DFT results

aqueous species TeO(C₂H₃O₂)₂(OH)₃⁻, octahedral, singlet, ligand bound by 2 carboxyl O; ligand, in any protonation state: acetate / B3LYP-D4/C-PCM with no outer waters / min. Te–O bond length (ligand carboxyl O): 2.117 Å / largest distance from Te to a coordinated carboxyl O atom: 2.150 Å / bond distance between tellurium and the oxo oxygen: 1.837 Å / shortest Te–OH bond length: 1.956 Å / length of the longest tellurium–hydroxide bond: 1.982 Å